At the MACE-MPA-0 (machine-learned potential) level, ZrPdAuIn (space group F-43m) shows a lowest optical phonon at the zone centre (negative if imaginary) of 74.93 cm⁻¹.
At the MACE-MPA-0 (machine-learned potential) level, Nb2Co3Al3 (space group P4mm) shows a lowest optical phonon at the zone centre (negative if imaginary) of 134.4 cm⁻¹.
According to CHGNet 0.3.0 (machine-learned potential), Ba$_3$Ta$_2$O$_3$S$_4$ (space group #173) has a lowest optical phonon at the zone centre (negative if imaginary) of 29.32 cm⁻¹.
At the MACE-MPA-0+D3(BJ) (machine-learned potential) level, the lithium cadmium gallium sulfide LiCd$_2$GaS$_4$ (space group #121) shows a lowest optical phonon at the zone centre (negative if imaginary) of 59.44 cm⁻¹.
At the PBEsol level, Ti$_4$N$_2$O$_5$ (space group #108) (on the lattice of Zr4N2O5) shows a lowest optical phonon at the zone centre (negative if imaginary) of -87.91 cm⁻¹.
At the MACE-MPA-0 (machine-learned potential) level, CdSbSe$_2$Cl (space group #12) shows a lowest optical phonon at the zone centre (negative if imaginary) of 25.03 cm⁻¹.
At the MACE-MPA-0 (machine-learned potential) level, the molybdenum chromium tantalum nitride Mo$_2$CrTaN$_4$ (space group #164) shows a lowest optical phonon at the zone centre (negative if imaginary) of 100.0 cm⁻¹.
At the r²SCAN level, AsGaO$_2$S (space group #99) shows a lowest optical phonon at the zone centre (negative if imaginary) of -218.5 cm⁻¹.
At the PET-OMAD-S (machine-learned potential) level, intermetallic Mg$_6$CdAl (space group #123) shows a lowest optical phonon at the zone centre (negative if imaginary) of 86.37 cm⁻¹.
According to MACE-MPA-0 (machine-learned potential), the cobalt zinc boride Co$_3$Zn$_2$B$_2$ (space group #65) has a lowest optical phonon at the zone centre (negative if imaginary) of 106.0 cm⁻¹.
At the LDA level, intermetallic ZrOs$_2$Sn (space group #225) shows a lowest optical phonon at the zone centre (negative if imaginary) of 168.2 cm⁻¹.
At the PET-OMat-S (machine-learned potential) level, intermetallic BaAuSn (space group #47) shows a lowest optical phonon at the zone centre (negative if imaginary) of 28.20 cm⁻¹.